Calculated properties

Formula  Theory  Remark  Result
Cs adatom defect in free-standing monolayer MoS2 (2H phase)  HSE06  depends on the cell's size; not checked against measurements  formation energy when neutral (from bcc Cs) -1.16 eV
substitutional Te at one S site next to a vacant S site in the same S plane of freestanding single-layer 2H-WS2  r²SCAN+rVV10  not checked against measurements  formation energy when neutral (from solid Te and α-S) 4.41 eV
extra Mo atom at an interstitial site inside free-standing monolayer MoSi2N4  rev-vdW-DF2  the same atoms are lower as another defect; not checked against measurements  formation energy when neutral (from bcc Mo) 8.01 eV
Cl on Se's site beside a vacancy of Se across the layer in free-standing monolayer 2H-MoSe2  HSE06  not checked against measurements  formation energy when neutral (from Cl2 gas and solid Se) 3.15 eV
Cl on N's site beside a vacancy of N in free-standing monolayer h-BN  rev-vdW-DF2  a lower bound, as the guest's own compounds aren't counted; not checked against measurements  formation energy when neutral (B-rich, with Cl from Cl2 gas) 5.05 eV; formation energy when neutral (N-rich, with Cl from Cl2 gas) 10.15 eV
Ag replacing one Pd atom in isolated 1L pentagonal PdS2  rev-vdW-DF2  not checked against measurements  formation energy when neutral (from fcc Ag and fcc Pd) 1.31 eV
adsorbed W atom on free-standing monolayer 2H-WSe2 under 2% biaxial compressive strain  r²SCAN+rVV10  the same atoms are lower as another defect; not checked against measurements  formation energy when neutral (from bcc W) 7.25 eV; formation energy when neutral (W-rich) 7.25 eV; formation energy when neutral (Se-rich) 8.83 eV
OH on S's site in free-standing monolayer SnS (puckered)  rev-vdW-DF2  a lower bound, as the guest's own compounds aren't counted; not checked against measurements  formation energy when neutral (Sn-rich, with O from O2 gas and H from H2 gas) -1.59 eV; formation energy when neutral (S-rich, with O from O2 gas and H from H2 gas) -0.76 eV